[DFT (PBEsol)] Ga2TaAsO8 in Cmmm: polycrystalline shear wave velocity = 3.889 km s⁻¹, ΘD (elastic) = 593.8 K
[DFT-LDA] Cu₂GaScTe₄ in #82: volume per atom = 27 Å³/atom
[DFT (PBEsol)] AgCs₂Cu₃K₂ in #25: density of states within about 0.4 eV of the Fermi energy = 0.367 states/eV per atom, Γ-point frequency of the computational cell's topmost phonon branch = 244.0 cm⁻¹, enthalpy of mixing ΔH_mix from the Pmm2 end members Cs₄Cu₃Ag and K₄Cu₃Ag = 12.86 meV/atom
[DFT-LDA] D03 AlCu₃, +1.5% uniaxial deformation along [111], cell otherwise fixed: density of states within about 0.2 eV of the Fermi energy = 0.268 states/eV per atom, ⟨vF⟩ = 11.76 10⁵ m/s